crystal & system & method & remark & result \\
\hline
reaction Mo(PhMe)2* → Mo(cyclo[C(CH2)CHCHCHCHCH])(PhMe)* + H* on Mo(110) & - & harmonic transition-state theory on r2SCAN+rVV10//rev-vdW-DF2 & the same calculation in rev-vdW-DF2 missed its lab check on barriers & log10 of the rate constant of the forward reaction in s⁻¹ at 200 °C 9.6; log10 of the rate constant of the forward reaction in s⁻¹ at 300 °C 10.2; log10 of the rate constant of the forward reaction in s⁻¹ at 400 °C 10.6; lg(k$_{rev}$/s⁻¹) at 300 °C, site-normalised, unit coverages -24.7; log10 of the reactive sticking coefficient at 300 °C 0.0 \\
B3-type Al$_{0.83}$Sc$_{0.17}$N with La at 2.08% cation-site occupancy & fully relaxed Al$_{39}$Sc$_8$LaN$_{48}$ supercell, one special quasi-random structure & LDA & not checked against measurements & energy above the wurtzite phase 72.1 meV per formula unit \\
non-crystalline In–Ga–Zn oxide with [In]:[Ga]:[Zn] = 1:2:1 & O atom (neighbours Ga at 1.91 Å (which has 4 O), Ga at 1.95 Å (4 O), In at 2.23 Å (5 O), In at 2.30 Å (4 O); 2.88 Å from the defect) at an O vacancy (charge +1; the missing O was bonded to 3 In and 1 Ga; nearest metals In at 2.4 Å, In at 2.4 Å, In at 2.6 Å, Ga at 2.9 Å and Zn at 3.1 Å) & LAK on r2SCAN geometries & not checked against measurements; a learned potential made the glass; it may ionize in a larger cell; this form is never the stable one in HSE06 & isotropic ¹⁷O hyperfine constant a$_{iso}$ -134 MHz; oxygen-17 principal hyperfine parameter A of smallest magnitude -121 MHz; intermediate-magnitude principal value of the ¹⁷O hyperfine tensor -122 MHz; ¹⁷O hyperfine principal value (largest in magnitude) -158 MHz \\
single gas-phase pair of neutral H and Ru atoms & lowest state found, referenced to the free atoms & scalar-relativistic MP2 & not checked against measurements & interatomic potential at 0.25 Å 580.8 eV; interatomic potential at 0.3 Å 400.9 eV; interatomic potential at 0.35 Å 284.6 eV; interatomic potential at 0.4 Å 204.5 eV; interatomic potential at 0.45 Å 148.0 eV; interatomic potential at 0.5 Å 107.8 eV \\
amorphous Ga2O3 & Ga atom (bonded to 4 O; 2.77 Å from the defect) at interstitial H (charge +1; as a hydroxyl; nearest metals Ga at 2.3 Å, Ga at 2.3 Å, Ga at 2.8 Å, Ga at 2.8 Å and Ga at 3.2 Å) & r2SCAN & such values missed their lab check; a learned potential made the glass & gallium-71 quadrupolar coupling C_Q 13.6 MHz; quadrupolar asymmetry parameter η$_Q$ 0.82 \\
CH$_3$* on Rh(211) & slab cell with a surface area of 1.07 nm² & RPBE//rev-vdW-DF2 & - & average adsorption energy per adsorbate at a coverage of 0.9 nm⁻² (negative if bound) -1.88 eV; average adsorption energy per adsorbate at a coverage of 2.8 nm⁻² (negative if bound) -1.88 eV; average adsorption energy per adsorbate at a coverage of 5.6 nm⁻² (negative if bound) -1.62 eV; average adsorption energy per adsorbate at a coverage of 7.5 nm⁻² (negative if bound) -1.52 eV; average adsorption energy per adsorbate at a coverage of 8.4 nm⁻² (negative if bound) -1.40 eV; average adsorption energy per adsorbate at a coverage of 9.4 nm⁻² (negative if bound) -1.28 eV \\
the gas-phase ion-pair formation e⁻ + SiMe2Cl → SiMe2⁺ + Cl⁻ + e⁻ & - & PBE0-D3(BJ)//ωB97X-D3(BJ) & not checked against measurements & reaction threshold energy from thermochemistry at 0 K 8.02 eV \\
H$_2$O adsorbate on monoclinic HfO$_2$(001) bearing 7.6 bridging F per nm² from fluorination & undissociated, 0.95 molecules/nm² & r2SCAN+rVV10 & not checked against measurements; one of several forms of this termination; the surface is metastable, as it has a lower form & ΔE$_{ads}$ (negative means binding) -1.36 eV \\